[r²SCAN] amorphous GaZnO_x (Ga/Zn = 1/5), Ga atom (bonded to 4 O; 3.21 Å from the defect) at an O vacancy holding one H (charge -1; as H on metal; the missing O was bonded to 4 Zn; nearest metals Zn at 1.6 Å, Zn at 1.8 Å, Zn at 2.1 Å, Zn at 2.3 Å and Zn at 3.1 Å) (remark: not checked against measurements; a learned potential made the glass; it may ionize in a larger cell; metals trap two of the electrons, and in HSE06 such forms are almost never as stable as charge +1; without the cell's charged background, about 0.2 eV higher per unit of positive charge; with the core hole its sign may differ): initial-state Ga 1s core-level binding energy shift relative to the Ga average in the defect-free film = -0.27 eV, change in the atom's initial-state Ga 1s binding energy on introducing the defect = 0.23 eV
[r²SCAN] amorphous InGaO_x (In/Ga = 2/1), Ga atom (bonded to 4 O; 3.78 Å from the defect) at an O vacancy with one H 2.6 Å away (charge -1; as H on metal; the missing O was bonded to 3 In and 1 Ga; the metals nearest to the vacant site are In at 1.7 Å, Ga at 2.2 Å, In at 2.2 Å, Ga at 2.5 Å and Ga at 3.5 Å) (remark: not checked against measurements; a learned potential made the glass; metals trap two of the electrons, and in HSE06 such forms are almost never as stable as charge +1; without the cell's charged background, about 0.2 eV higher per unit of positive charge; with the core hole its sign may differ): initial-state Ga 1s core-level binding energy shift relative to the Ga average in the defect-free film = 0.00 eV, change in the atom's initial-state Ga 1s binding energy on introducing the defect = -0.31 eV